- Si(111) with one H on each top Si atom, etch step (*Si)3SiH + NH3(g) → (*Si)2SiH(NH2) + *SiH (NH3 breaking the Si-Si back bond), 1.15 nm² surface cell: transition-state theory on r2SCAN+rVV10 (remark: this method missed its lab check on barriers) log10 of the pseudo-first-order rate constant in s⁻¹ per free site, from the gas at 1 Torr and 25 °C -24.7, log10 of the pseudo-first-order rate constant in s⁻¹ per free site, from the gas at 1 Torr and 250 °C -13.1, log10 of the pseudo-first-order rate constant in s⁻¹ per free site, from the gas at 1 Torr and 600 °C -6.7, common logarithm of the elementary-step rate constant in s⁻¹ at 25 °C, referenced to the adsorbed state -17.7
- clean Mo(110), tetrakis(dimethylamido)molybdenum adsorbed, 1.12 nm² periodic slab, gas held at 10 Pa: transition-state theory on rev-vdW-DF2//r2SCAN+rVV10 (remark: this method missed its lab check on desorption; the adsorbed molecule has a nearly broken bond) log10 of the equilibrium fractional coverage by the intact molecule at 250 °C, ignoring reactions 0.0
- Ru(0001) with one hcp-bound O atom per four top-layer Ru atoms (2×2 periodicity), C atom (in CH3; bonded to 3 H, and to 3 Ru of the surface) of reacted AlMe3 (split into C2H6Al (on O and Ru) and CH3 (on Ru)), coverage = 0.99/nm2: RPBE ΔSCF on r2SCAN+rVV10 geometries (remark: not checked against measurements; other products may be lower) ΔBE(C 1s) vs. C bonded to 3 H and Al in AlMe3(g) (adsorbate-free surface work function added) -0.49 eV
- pre-reactive complex in the gas-phase insertion reaction of MoCl5 with SiCl2 to give Mo(SiCl3)Cl4, spin-1/2 state: PBE0-D3(BJ)//ωB97X-D3(BJ) (remark: not checked against measurements) enthalpy relative to the separated reactants at 298 K -56.0 kJ mol⁻¹
- HCl/hydroxylated In2O3(111) (bixbyite, 4.5 HCl per nm² adsorbed on a surface with 3.4 bridging OH per nm²), reaction HCl(g) → HCl(surface, split or whole), 1.78 nm² surface cell: RPBE//r2SCAN+rVV10 (remark: not checked against measurements; a rebuilt layer, which a real surface needn't reach) mean reaction energy between zero coverage and this coverage -0.83 eV, mean energy change of the reaction on going from 3.4 nm⁻² to this coverage -0.48 eV
- clean rutile TiO2(110), surface Ti atom (bonded to 5 O, and to Cl of the adsorbate; 1.4 Å below the adsorbate-free surface's top heavy atom; one of 2 alike) beside the adsorbed product of the step MoO2Cl2 → MoO2Cl* + Cl*, coverage = 0.87/nm2: r2SCAN on r2SCAN+rVV10 geometries (remark: the product may have lower forms) ground-state QTAIM charge of Ti 2.30 e, spread of the Ti 2p3/2 initial-state shifts across like atoms (highest minus lowest) 0.06 eV
- m-HfO2, interstitial hafnium (Hf_{i}), net spin moment: 0 μB for charge 0, 1 μB for charge -1: DD-r2SCAN (remark: a lower electronic state was found; such values missed their lab check) E_opt (vertical), electron photoionization to the conduction band from charge -1 1.63 eV
- the gas-phase ion-pair formation e⁻ + Mo(CO)2(CNMe) → Mo(CO)(CNMe)⁻ + CO⁺ + e⁻, CNMe: methyl isocyanide: CCSD(T)//ωB97X-D3(BJ) (remark: not checked against measurements; some of this molecule's thresholds have a large triples correction) thermodynamic threshold energy at 0 K 15.19 eV